AsCl$_3$ (butter of arsenic) in R$\bar{3}$
functional: r²SCAN+D3(BJ)
lowest optical-branch frequency at the BZ center (negative for an imaginary mode): 38.65 cm^-1

Ag1 Ba6 Ni1 in P$\bar{3}$1c
functional: PET-OMat-S (machine-learned potential)
lowest optical-branch frequency at the BZ center (negative for an imaginary mode): 22.26 cm^-1

Cs1 H1 Pb1 in P2$_1$/m
functional: DFT-PBEsol
lowest optical-branch frequency at the BZ center (negative for an imaginary mode): 44.00 cm^-1

Hf1 O4 W1 in P$\bar{4}$2$_1$m
functional: PET-OMat-S (machine-learned potential)
remark: doubtful: it relaxed to a cell whose proportions differ from the given one's by over 8%
lowest optical-branch frequency at the BZ center (negative for an imaginary mode): -170.8 cm^-1

La1 N1 Sr1 in P4/nmm
functional: SevenNet-0 (machine-learned potential)
remark: doubtful: it relaxed to a cell whose proportions differ from the given one's by over 8%
lowest optical-branch frequency at the BZ center (negative for an imaginary mode): 50.06 cm^-1

Hg2 S2 Se3 Zn3 in Imm2
functional: PET-OMat-S (machine-learned potential)
lowest optical-branch frequency at the BZ center (negative for an imaginary mode): 14.54 cm^-1

MgGeS2 in P4/mmm
functional: PET-MAD-S 1.6 (machine-learned potential)
lowest optical-branch frequency at the BZ center (negative for an imaginary mode): -157.8 cm^-1

Pd6 Sc1 Si2 in P$\bar{6}$2m
functional: PET-MAD-S 1.6 (machine-learned potential)
lowest optical-branch frequency at the BZ center (negative for an imaginary mode): 22.28 cm^-1